With GGA-PBEsol, we obtain for GeBi₂S₂Te₂ in Pmm2, No. 25 (at 2 GPa) a volume of 27.6 Å³/atom.